compound	space group	case	theory	remark	result
β-Ga$_2$O$_3$	-	sulfur–tin complex (SO–SnGa)	PBE0	-	association energy (isolated defects minus complex) for S$_\text{O}^{+2}$ + Sn$_\text{Ga}^{+1}$ → (S$_\text{O}$–Sn$_\text{Ga}$)$^{+3}$ -0.99 eV; association energy (isolated defects minus complex) for S$_\text{O}^{0}$ + Sn$_\text{Ga}^{+1}$ → (S$_\text{O}$–Sn$_\text{Ga}$)$^{+1}$ -0.18 eV
baddeleyite-type HfO$_2$	-	yttrium–fluorine complex (Y$_\text{Hf}$–F$_\text{i}$)	DFT (r2SCAN)	Y_Hf–F_i can rearrange into a lower defect; F_i can rearrange into a lower defect	association energy (isolated defects minus complex) for Y$_\text{Hf}^{-1}$ + F$_\text{i}^{-1}$ → (Y$_\text{Hf}$–F$_\text{i}$)$^{-2}$ 0.26 eV
InGaZnO$_4$	#10	vacancy–vacancy complex (VGa–VO), an ordered alloy	DFT (r2SCAN)	the host may rearrange around v_Ga–v_O(+2); a lower state of v_Ga–v_O(+2) may be missing; the host may rearrange around v_Ga(0); v_Ga can rearrange into a lower defect	association energy (isolated defects minus complex) for V$_\text{Ga}^{0}$ + V$_\text{O}^{+2}$ → (V$_\text{Ga}$–V$_\text{O}$)$^{+2}$ 1.43 eV
α-quartz SiO2	P3221	S on O's site next to a vacancy of O	hybrid DFT (HSE06)	S_O–v_O(+2) has rearranged away from the named sites; S_O–v_O(+2) may not be converged; S_O(+2) may not be converged; the host may rearrange around S_O(+2)	association energy (isolated defects minus complex) for Fermi level at the valence band maximum -0.72 eV